{"formula": "(0 0 1) tetragonal Ge2 Pt7 Zn1 surface", "sg": "I4/mmm", "xc": "RPBE", "remark": "on the first side of (001), next to Pt", "RPBE activation energy for H₂ dissociation from the gas phase [eV]": 0.49, "RPBE transition-state energy for H₂ dissociation [eV]": 0.49, "RPBE energy of H₂ fragments coadsorbed on neighboring sites [eV]": -0.46}
{"formula": "Ba3As4", "sg": "Fdd2", "case": "(101) surface", "xc": "r²SCAN+rVV10", "surface energy per unit area [J/m²]": 0.59}
{"formula": "monoclinic As1 Cd2 P3 Sn2", "sg": "C2", "xc": "r²SCAN+rVV10", "net spin moment [Bohr magnetons per atom]": 0.00}
{"formula": "cubic Ca3 Mg1 Te4", "sg": "Pm-3m", "xc": "r²SCAN+rVV10", "net spin moment [Bohr magnetons per atom]": 0.00}
{"formula": "cubic Al1 B3 Fe10", "sg": "Fm-3m", "xc": "r2SCAN meta-GGA", "net spin moment [Bohr magnetons per atom]": 1.67}
{"formula": "(1 1 0) orthorhombic Li1 N3 Si2 surface", "sg": "Cmc2₁", "xc": "r2SCAN meta-GGA", "semi-local DFT electron affinity (EA) [eV]": -0.02, "ionization energy (IE) calculated with a semilocal XC functional [eV]": 5.73}
{"formula": "tetragonal Ag8 Cd4 S16 Si3 Zr1", "sg": "I-4m2", "xc": "r²SCANh", "calculated electronic band gap [eV]": 2.01}
{"formula": "orthorhombic Nb1 P1 Ru1", "sg": "Pnma", "xc": "r²SCAN+rVV10", "density [g/cm³]": 8.90, "ΔE vs. competing phases [meV/atom]": -156, "cohesive energy per atom [eV per atom]": 6.62, "N(EF) [per eV per atom]": 0.22}
{"formula": "β′-TaRu", "xc": "r2SCAN meta-GGA", "enthalpy of formation [eV per atom]": -0.35}
{"formula": "monoclinic C1 La1 Zn1", "sg": "C2/m", "xc": "r2SCAN meta-GGA", "volume per atom [Å³/atom]": 20.4}
{"formula": "Pb3(AsO4)2", "sg": "P21/c", "xc": "r2SCAN meta-GGA", "enthalpy of formation [eV per atom]": -1.45, "observed": "formation enthalpy = -1780.2 kJ/mol (298 K)"}
{"formula": "(21-30) hexagonal Pu2 Sn1 surface", "sg": "P6₃/mmc", "xc": "r2SCAN meta-GGA", "surface energy per unit area [J/m²]": 1.00}
{"formula": "RaSc2O2", "sg": "I4/mmm", "case": "(102) surface", "xc": "r²SCAN+rVV10", "vacuum work function [eV]": 2.67}
{"formula": "Rb2TiO3", "sg": "Cmcm", "case": "no spin", "xc": "r²SCAN+rVV10", "enthalpy of formation [eV per atom]": -2.69}
{"formula": "benitoite-type BaSi₄O₉", "xc": "DD-RSH-CAM with spin-orbit coupling", "calculated DD-RSH-CAM direct–fundamental gap difference Eg,dir − Eg [eV]": 0.21}
{"formula": "Hf₂InC MAX phase", "case": "V_C[0] center, in the carbon-rich limit", "xc": "r2SCAN meta-GGA", "E_f [eV]": 3.89}